DFT results

With r²SCAN, we obtain for an H atom (of a hydroxyl; nearest O at 0.982 and 1.80 Å; its O has Ga at 1.96 Å (which has 4 O), In at 2.20 Å (6 O), In at 2.49 Å (6 O)) at interstitial H (charge +1; as a hydroxyl; nearest metals Zn at 2.4 Å, Ga at 2.5 Å, Ga at 2.6 Å, In at 2.8 Å and In at 3.0 Å) in low-density amorphous structure of InGaZnO4 at 4.75 grams per cubic centimetre (remark: such values missed their lab check, which had only other elements; a learned potential made the glass; includes a lasting rearrangement of the glass) a C_Q (e²qQ/h) of ²H of 0.236 MHz and an EFG tensor asymmetry of 0.06.